Relaxed structures from a DFT study of interstitial C at the threading edge (a-type) dislocation in AlN (P63mc)

They can include metastable forms and reference structures, such as a clean host or a free molecule. Learned potentials proposed many of the starting structures, and made any amorphous part.

The defect in the dipole's cell (Al340CN340, charge -2), relaxed in r2SCAN:
681
Lattice="26.4386 0 -0.0002 1.6211 26.9622 -0.0001 0 0 9.9566" pbc="T T T"
Al 16.44 16.704 0.005
Al 13.492 16.877 -0.001
Al 18.082 19.371 0.01
Al 15.092 19.533 0.005
Al 16.924 22.124 0.003
C 21.829 20.802 0.112
Al 20.215 21.896 0.125
Al 20.917 19.055 0.15
N 8.993 9.053 1.823
N 22.214 16.175 1.823
N 25.097 16.382 1.828
N 1.547 16.663 1.849
N 23.542 18.972 1.773
N 26.372 19.311 1.814
N 24.201 21.82 1.846
N 22.178 0.144 1.886
N 18.904 0.19 1.897
N 25.487 0.254 1.883
N 2.372 0.42 1.885
N 15.57 0.383 1.9
N 5.688 0.59 1.891
N 12.259 0.569 1.901
N 8.974 0.663 1.898
N 20.562 2.814 1.891
N 23.798 2.821 1.888
N 0.635 2.927 1.888
N 17.314 2.9 1.898
N 3.95 3.095 1.892
N 14.006 3.083 1.901
N 7.308 3.301 1.898
N 10.656 3.298 1.902
N 19.005 5.512 1.894
N 22.184 5.47 1.889
N 25.372 5.509 1.888
N 2.16 5.635 1.892
N 15.798 5.635 1.902
N 5.455 5.852 1.902
N 12.512 5.859 1.91
N 8.983 6.244 1.933
N 20.662 8.177 1.885
N 23.727 8.169 1.88
N 17.62 8.279 1.889
N 26.782 8.259 1.878
N 3.344 8.447 1.876
N 14.635 8.466 1.887
N 6.221 8.735 1.855
N 11.765 8.748 1.862
N 19.219 10.946 1.882
N 22.201 10.866 1.873
N 25.189 10.917 1.867
N 1.698 11.102 1.869
N 16.283 11.14 1.887
N 4.601 11.354 1.867
N 13.383 11.376 1.879
N 7.495 11.607 1.858
N 10.488 11.614 1.862
N 20.727 13.592 1.871
N 23.687 13.562 1.851
N 17.818 13.814 1.889
N 26.607 13.756 1.856
N 3.073 14.005 1.863
N 14.909 14.04 1.887
N 5.999 14.221 1.866
N 11.984 14.235 1.878
N 8.991 14.298 1.87
N 19.332 16.465 1.89
N 16.432 16.712 1.896
N 4.487 16.862 1.862
N 13.49 16.888 1.887
N 7.481 16.969 1.872
N 10.496 16.977 1.88
N 18.04 19.362 1.899
N 2.89 19.497 1.851
N 15.068 19.538 1.895
N 5.919 19.618 1.869
N 12.042 19.64 1.888
N 8.981 19.667 1.879
N 27.437 22.042 1.857
N 16.856 22.122 1.904
N 4.203 22.205 1.869
N 7.384 22.303 1.88
N 10.548 22.324 1.889
N 13.703 22.263 1.896
N 22.144 24.402 1.893
N 25.538 24.54 1.87
N 2.43 24.718 1.873
N 18.734 24.665 1.901
N 15.444 24.828 1.902
N 5.716 24.876 1.881
N 12.194 24.949 1.896
N 8.964 24.964 1.89
N 20.909 19.028 2.017
N 19.965 21.975 1.976
Al 22.381 20.518 2.1
Al 23.699 15.331 2.449
Al 26.607 15.552 2.448
Al 25.029 18.179 2.394
Al 1.453 18.465 2.439
Al 25.858 21.057 2.407
Al 2.638 21.272 2.441
Al 23.88 23.573 2.416
Al 27.241 23.815 2.435
Al 22.176 1.945 2.466
Al 18.927 1.99 2.471
Al 25.452 2.042 2.466
Al 2.321 2.206 2.468
Al 15.627 2.169 2.477
Al 5.657 2.389 2.471
Al 12.303 2.368 2.478
Al 8.982 2.474 2.475
Al 20.585 4.608 2.475
Al 23.783 4.614 2.472
Al 0.57 4.715 2.473
Al 17.378 4.694 2.479
Al 3.844 4.879 2.476
Al 14.118 4.869 2.484
Al 7.205 5.088 2.498
Al 10.767 5.086 2.503
Al 19.109 7.307 2.483
Al 22.192 7.264 2.478
Al 25.282 7.303 2.476
Al 1.913 7.423 2.478
Al 16.058 7.428 2.488
Al 4.912 7.615 2.482
Al 13.071 7.623 2.49
Al 7.741 7.919 2.491
Al 10.251 7.928 2.496
Al 20.689 9.97 2.481
Al 23.708 9.961 2.474
Al 17.697 10.077 2.486
Al 26.714 10.053 2.473
Al 3.23 10.245 2.473
Al 14.755 10.268 2.486
Al 6.131 10.511 2.473
Al 11.857 10.524 2.48
Al 8.994 10.751 2.475
Al 22.201 12.65 2.472
Al 19.221 12.736 2.485
Al 25.191 12.702 2.464
Al 1.687 12.901 2.464
Al 16.302 12.944 2.488
Al 4.596 13.145 2.469
Al 13.392 13.167 2.484
Al 7.511 13.359 2.477
Al 10.475 13.366 2.482
Al 20.712 15.369 2.476
Al 17.824 15.616 2.494
Al 3.068 15.804 2.459
Al 14.917 15.839 2.489
Al 6.006 15.997 2.471
Al 11.975 16.012 2.485
Al 8.991 16.07 2.479
Al 22.222 17.897 2.468
Al 19.4 18.262 2.538
Al 16.516 18.517 2.493
Al 4.428 18.65 2.459
Al 13.536 18.676 2.487
Al 7.46 18.752 2.47
Al 10.507 18.76 2.479
Al 18.424 21.143 2.468
Al 15.257 21.324 2.479
Al 5.815 21.401 2.459
Al 12.115 21.426 2.477
Al 8.971 21.453 2.47
Al 20.355 23.664 2.466
Al 17.062 23.899 2.47
Al 4.103 23.987 2.453
Al 7.356 24.091 2.464
Al 10.576 24.113 2.472
Al 13.798 24.05 2.476
Al 22.154 26.226 2.455
Al 25.471 26.322 2.455
Al 18.818 26.432 2.469
Al 2.361 26.499 2.457
Al 15.506 26.617 2.475
Al 5.68 26.665 2.463
Al 12.223 26.745 2.474
Al 8.964 26.761 2.469
N 7.709 7.832 4.343
N 10.282 7.836 4.347
N 8.995 10.721 4.332
N 25.207 12.675 4.348
N 23.715 15.29 4.327
N 26.631 15.519 4.333
N 3.088 15.778 4.348
N 22.229 17.83 4.314
N 25.067 18.128 4.267
N 1.471 18.439 4.331
N 22.566 20.569 4.291
N 25.854 21.047 4.332
N 23.858 23.632 4.343
N 18.923 2.023 4.384
N 22.179 1.975 4.378
N 25.456 2.07 4.375
N 2.325 2.237 4.378
N 15.622 2.202 4.389
N 5.662 2.418 4.386
N 12.295 2.398 4.393
N 8.981 2.498 4.39
N 20.586 4.624 4.379
N 23.784 4.632 4.376
N 0.569 4.734 4.376
N 17.379 4.712 4.385
N 3.841 4.902 4.382
N 14.119 4.891 4.391
N 7.221 5.122 4.392
N 10.746 5.12 4.397
N 19.113 7.304 4.375
N 22.192 7.264 4.371
N 25.279 7.302 4.368
N 1.901 7.416 4.365
N 16.071 7.419 4.376
N 4.883 7.59 4.361
N 13.102 7.597 4.37
N 23.711 9.948 4.363
N 20.686 9.956 4.369
N 26.722 10.036 4.36
N 17.689 10.059 4.375
N 3.239 10.223 4.361
N 14.75 10.247 4.375
N 6.137 10.482 4.354
N 11.854 10.494 4.361
N 22.199 12.626 4.357
N 19.205 12.71 4.371
N 1.707 12.874 4.353
N 16.289 12.922 4.379
N 4.614 13.12 4.356
N 13.379 13.143 4.372
N 7.522 13.337 4.352
N 10.468 13.344 4.358
N 20.697 15.33 4.357
N 17.823 15.603 4.386
N 14.908 15.816 4.38
N 6.019 15.98 4.356
N 11.968 15.995 4.371
N 8.993 16.056 4.363
N 19.433 18.269 4.418
N 16.522 18.497 4.391
N 4.438 18.639 4.352
N 7.463 18.746 4.364
N 13.534 18.664 4.382
N 10.507 18.753 4.373
N 18.403 21.132 4.395
N 2.635 21.278 4.354
N 15.255 21.324 4.392
N 5.815 21.409 4.366
N 12.114 21.43 4.383
N 8.971 21.459 4.375
N 20.378 23.759 4.388
N 27.242 23.844 4.352
N 17.051 23.931 4.395
N 4.107 24.011 4.365
N 7.358 24.11 4.374
N 10.575 24.13 4.381
N 13.791 24.069 4.388
N 22.151 26.277 4.38
N 25.472 26.353 4.371
N 2.367 26.533 4.369
N 18.813 26.476 4.387
N 5.685 26.695 4.376
N 15.497 26.65 4.391
N 8.966 26.785 4.382
N 12.218 26.77 4.387
Al 23.538 18.962 4.847
Al 24.021 21.775 4.826
Al 22.174 0.158 4.948
Al 25.478 0.266 4.947
Al 5.441 5.858 4.938
Al 12.53 5.863 4.944
Al 8.99 6.297 4.862
Al 8.994 8.994 4.945
Al 26.615 13.746 4.947
Al 25.094 16.38 4.923
Al 1.547 16.649 4.938
Al 21.048 19.102 4.923
Al 26.333 19.286 4.918
Al 2.868 19.488 4.943
Al 27.382 22.044 4.918
Al 4.184 22.214 4.945
Al 22.14 24.431 4.946
Al 25.503 24.528 4.929
Al 2.412 24.732 4.941
Al 18.902 0.206 4.958
Al 2.366 0.442 4.951
Al 15.577 0.399 4.967
Al 5.688 0.61 4.955
Al 12.264 0.584 4.964
Al 8.977 0.678 4.959
Al 20.562 2.825 4.958
Al 23.796 2.835 4.955
Al 0.63 2.945 4.954
Al 17.315 2.915 4.962
Al 3.946 3.118 4.954
Al 14.012 3.1 4.963
Al 7.309 3.324 4.951
Al 10.658 3.318 4.955
Al 19.01 5.518 4.963
Al 22.184 5.477 4.96
Al 25.367 5.519 4.957
Al 2.148 5.644 4.953
Al 15.811 5.642 4.961
Al 20.664 8.176 4.967
Al 23.726 8.169 4.962
Al 17.625 8.273 4.971
Al 26.778 8.255 4.961
Al 3.337 8.434 4.961
Al 14.645 8.452 4.971
Al 6.224 8.702 4.955
Al 11.763 8.713 4.962
Al 19.215 10.939 4.973
Al 22.2 10.861 4.966
Al 25.194 10.909 4.96
Al 1.705 11.089 4.957
Al 16.279 11.129 4.974
Al 4.612 11.335 4.959
Al 13.375 11.356 4.971
Al 7.507 11.58 4.962
Al 10.48 11.587 4.966
Al 20.722 13.586 4.971
Al 23.694 13.555 4.956
Al 17.817 13.813 4.978
Al 3.085 13.989 4.952
Al 14.903 14.025 4.977
Al 6.011 14.204 4.96
Al 11.975 14.218 4.972
Al 8.993 14.285 4.966
Al 22.22 16.164 4.965
Al 19.364 16.483 4.994
Al 16.443 16.704 4.984
Al 4.489 16.851 4.954
Al 13.493 16.876 4.979
Al 7.483 16.961 4.963
Al 10.498 16.969 4.971
Al 18.088 19.36 5.017
Al 15.095 19.529 4.986
Al 5.911 19.616 4.957
Al 12.052 19.636 4.975
Al 8.982 19.666 4.966
Al 19.943 22.049 5.015
Al 16.89 22.129 4.991
Al 7.38 22.312 4.957
Al 10.554 22.33 4.966
Al 13.722 22.267 4.975
Al 18.748 24.68 4.981
Al 15.457 24.841 4.969
Al 5.71 24.893 4.952
Al 8.965 24.978 4.959
Al 12.201 24.96 4.965
N 23.613 18.948 6.707
N 24.126 21.799 6.737
N 6.222 8.735 6.833
N 11.766 8.749 6.84
N 8.994 9.053 6.801
N 25.189 10.918 6.846
N 1.698 11.101 6.847
N 4.602 11.354 6.845
N 7.496 11.607 6.836
N 10.489 11.614 6.84
N 20.732 13.605 6.849
N 23.687 13.569 6.832
N 26.609 13.753 6.833
N 3.074 14.005 6.842
N 6 14.221 6.844
N 8.993 14.299 6.849
N 22.221 16.199 6.819
N 25.107 16.377 6.802
N 1.551 16.662 6.828
N 4.489 16.863 6.841
N 21.024 19.213 6.803
N 26.385 19.306 6.801
N 2.895 19.498 6.829
N 5.921 19.618 6.847
N 20.012 21.984 6.809
N 27.424 22.044 6.819
N 4.201 22.205 6.845
N 25.527 24.518 6.845
N 2.428 24.716 6.849
N 22.177 0.141 6.865
N 18.904 0.187 6.875
N 25.484 0.247 6.86
N 2.371 0.418 6.862
N 15.572 0.381 6.879
N 5.688 0.59 6.869
N 12.259 0.568 6.879
N 8.975 0.663 6.876
N 20.562 2.813 6.869
N 23.797 2.82 6.866
N 0.634 2.925 6.866
N 17.314 2.899 6.876
N 3.95 3.095 6.87
N 14.007 3.082 6.879
N 7.308 3.301 6.876
N 10.656 3.298 6.88
N 19.005 5.512 6.872
N 22.184 5.47 6.867
N 25.372 5.509 6.866
N 2.16 5.634 6.871
N 15.798 5.636 6.88
N 5.455 5.851 6.881
N 12.513 5.859 6.888
N 8.983 6.244 6.912
N 20.663 8.179 6.863
N 23.727 8.17 6.859
N 17.621 8.282 6.867
N 26.782 8.259 6.857
N 3.345 8.447 6.854
N 14.636 8.468 6.865
N 22.201 10.869 6.852
N 19.222 10.952 6.861
N 16.287 11.147 6.866
N 13.384 11.378 6.858
N 17.829 13.834 6.867
N 14.913 14.044 6.865
N 11.986 14.236 6.856
N 19.371 16.519 6.877
N 16.445 16.721 6.872
N 13.497 16.889 6.866
N 7.483 16.969 6.85
N 10.5 16.977 6.858
N 18.072 19.387 6.889
N 15.087 19.538 6.873
N 12.049 19.639 6.866
N 8.985 19.667 6.858
N 16.879 22.125 6.885
N 7.385 22.303 6.858
N 10.551 22.323 6.867
N 13.712 22.261 6.875
N 22.15 24.401 6.869
N 18.737 24.659 6.884
N 15.445 24.829 6.878
N 5.715 24.876 6.859
N 12.195 24.948 6.874
N 8.964 24.964 6.868
Al 22.755 20.511 7.268
Al 22.176 1.943 7.446
Al 25.45 2.039 7.443
Al 2.321 2.205 7.446
Al 5.657 2.389 7.449
Al 25.191 12.704 7.443
Al 1.688 12.899 7.443
Al 4.597 13.145 7.447
Al 23.704 15.34 7.435
Al 26.614 15.545 7.427
Al 3.071 15.803 7.438
Al 6.008 15.997 7.449
Al 22.225 17.951 7.402
Al 25.063 18.156 7.4
Al 1.468 18.463 7.421
Al 4.433 18.651 7.438
Al 7.462 18.752 7.449
Al 25.869 21.057 7.369
Al 2.636 21.273 7.414
Al 5.815 21.402 7.436
Al 8.973 21.453 7.448
Al 23.876 23.568 7.4
Al 27.243 23.814 7.414
Al 4.103 23.986 7.43
Al 7.356 24.091 7.442
Al 22.154 26.224 7.444
Al 25.468 26.313 7.428
Al 2.361 26.498 7.434
Al 5.68 26.665 7.441
Al 8.965 26.761 7.447
Al 18.927 1.988 7.452
Al 15.628 2.167 7.457
Al 12.304 2.368 7.457
Al 8.982 2.473 7.453
Al 20.585 4.607 7.454
Al 23.782 4.614 7.451
Al 0.57 4.714 7.451
Al 17.379 4.694 7.458
Al 3.844 4.878 7.455
Al 14.118 4.868 7.463
Al 7.205 5.088 7.477
Al 10.767 5.086 7.481
Al 19.11 7.308 7.461
Al 22.192 7.264 7.456
Al 25.281 7.303 7.454
Al 1.912 7.423 7.457
Al 16.058 7.429 7.466
Al 4.913 7.614 7.46
Al 13.072 7.624 7.468
Al 7.741 7.919 7.469
Al 10.252 7.928 7.474
Al 20.69 9.972 7.459
Al 23.708 9.962 7.453
Al 17.698 10.081 7.465
Al 26.714 10.054 7.451
Al 3.231 10.245 7.451
Al 14.758 10.272 7.464
Al 6.132 10.511 7.451
Al 11.859 10.525 7.459
Al 8.994 10.751 7.454
Al 19.226 12.745 7.464
Al 22.202 12.654 7.451
Al 16.31 12.954 7.465
Al 13.396 13.17 7.463
Al 7.513 13.359 7.455
Al 10.477 13.366 7.461
Al 20.722 15.383 7.464
Al 17.85 15.647 7.47
Al 14.929 15.844 7.468
Al 11.981 16.013 7.463
Al 8.993 16.07 7.457
Al 19.508 18.364 7.469
Al 16.546 18.522 7.478
Al 13.548 18.678 7.465
Al 10.512 18.76 7.457
Al 18.47 21.162 7.478
Al 15.271 21.323 7.465
Al 12.12 21.426 7.456
Al 20.375 23.652 7.463
Al 17.058 23.904 7.458
Al 13.799 24.049 7.455
Al 10.577 24.113 7.45
Al 18.821 26.428 7.46
Al 15.506 26.617 7.455
Al 12.223 26.745 7.452
N 23.035 20.671 9.106
N 22.192 7.264 9.35
N 25.279 7.303 9.346
N 1.901 7.417 9.344
N 4.883 7.591 9.339
N 13.102 7.596 9.348
N 7.709 7.832 9.322
N 10.282 7.836 9.325
N 23.71 9.95 9.341
N 20.686 9.957 9.347
N 26.721 10.039 9.338
N 3.238 10.224 9.339
N 6.137 10.482 9.332
N 11.853 10.494 9.339
N 8.995 10.721 9.311
N 22.199 12.631 9.335
N 19.208 12.713 9.348
N 25.202 12.683 9.327
N 1.706 12.875 9.331
N 4.614 13.12 9.334
N 7.522 13.337 9.33
N 10.468 13.344 9.336
N 20.698 15.339 9.337
N 23.704 15.312 9.307
N 26.628 15.521 9.312
N 3.087 15.778 9.327
N 6.019 15.98 9.334
N 11.967 15.995 9.349
N 8.992 16.056 9.341
N 22.169 17.912 9.265
N 25.049 18.135 9.27
N 1.472 18.44 9.31
N 4.439 18.638 9.331
N 7.464 18.745 9.342
N 25.943 21.079 9.294
N 2.659 21.281 9.328
N 5.822 21.409 9.343
N 23.906 23.652 9.327
N 27.261 23.856 9.333
N 4.113 24.014 9.343
N 25.482 26.368 9.343
N 2.372 26.539 9.347
N 18.923 2.017 9.363
N 22.179 1.974 9.357
N 25.458 2.075 9.352
N 2.327 2.24 9.355
N 15.623 2.197 9.368
N 5.663 2.419 9.364
N 12.295 2.398 9.372
N 8.981 2.499 9.368
N 20.586 4.623 9.358
N 23.784 4.632 9.354
N 0.569 4.736 9.354
N 17.38 4.71 9.363
N 3.842 4.903 9.36
N 14.12 4.889 9.369
N 7.221 5.122 9.37
N 10.747 5.12 9.375
N 19.113 7.304 9.353
N 16.071 7.418 9.354
N 17.69 10.059 9.352
N 14.75 10.246 9.353
N 16.287 12.919 9.355
N 13.378 13.143 9.351
N 17.81 15.592 9.356
N 14.905 15.816 9.358
N 19.404 18.245 9.357
N 16.51 18.495 9.368
N 13.531 18.665 9.359
N 10.506 18.754 9.351
N 18.431 21.149 9.388
N 15.259 21.326 9.372
N 12.115 21.431 9.361
N 8.973 21.46 9.352
N 20.381 23.73 9.374
N 17.047 23.933 9.374
N 7.36 24.111 9.352
N 10.575 24.13 9.36
N 13.791 24.07 9.367
N 22.155 26.266 9.363
N 18.815 26.462 9.371
N 15.497 26.649 9.369
N 5.687 26.697 9.354
N 8.967 26.786 9.36
N 12.218 26.77 9.366
Al 8.99 6.297 9.84
Al 18.902 0.195 9.935
Al 22.174 0.154 9.925
Al 25.483 0.274 9.925
Al 2.369 0.445 9.93
Al 15.582 0.39 9.944
Al 5.689 0.611 9.934
Al 12.265 0.583 9.942
Al 8.978 0.678 9.938
Al 20.562 2.823 9.936
Al 23.796 2.835 9.932
Al 0.631 2.948 9.932
Al 17.316 2.912 9.94
Al 3.947 3.119 9.932
Al 14.013 3.098 9.941
Al 7.309 3.325 9.93
Al 10.659 3.318 9.933
Al 19.011 5.517 9.941
Al 22.184 5.477 9.938
Al 25.367 5.519 9.935
Al 2.148 5.646 9.931
Al 15.811 5.641 9.939
Al 5.441 5.859 9.916
Al 12.531 5.862 9.922
Al 20.664 8.177 9.945
Al 23.725 8.17 9.94
Al 17.626 8.273 9.948
Al 26.777 8.257 9.938
Al 3.337 8.435 9.939
Al 14.644 8.451 9.949
Al 6.224 8.702 9.933
Al 11.763 8.712 9.94
Al 8.994 8.994 9.923
Al 22.2 10.865 9.944
Al 25.192 10.915 9.938
Al 1.704 11.09 9.936
Al 4.612 11.335 9.937
Al 13.375 11.355 9.949
Al 7.507 11.581 9.94
Al 10.479 11.587 9.944
Al 23.687 13.569 9.933
Al 26.614 13.748 9.927
Al 3.084 13.989 9.931
Al 6.01 14.204 9.938
Al 8.993 14.285 9.944
Al 22.209 16.219 9.92
Al 25.092 16.387 9.909
Al 1.545 16.651 9.917
Al 4.489 16.85 9.932
Al 7.483 16.961 9.941
Al 10.497 16.969 9.949
Al 23.507 18.999 9.868
Al 26.333 19.301 9.89
Al 2.871 19.49 9.921
Al 5.912 19.616 9.935
Al 8.982 19.667 9.944
Al 24.213 21.845 9.911
Al 27.43 22.056 9.908
Al 4.196 22.217 9.924
Al 7.383 22.313 9.936
Al 10.556 22.331 9.944
Al 22.137 24.394 9.926
Al 18.772 24.636 9.949
Al 25.525 24.556 9.912
Al 2.422 24.742 9.921
Al 15.461 24.837 9.949
Al 5.713 24.896 9.93
Al 8.966 24.979 9.938
Al 12.202 24.96 9.944
Al 19.216 10.941 9.951
Al 16.278 11.127 9.951
Al 20.724 13.594 9.951
Al 17.813 13.808 9.954
Al 14.902 14.025 9.954
Al 11.975 14.218 9.95
Al 19.342 16.474 9.955
Al 12.051 19.637 9.952
Al 13.726 22.268 9.952
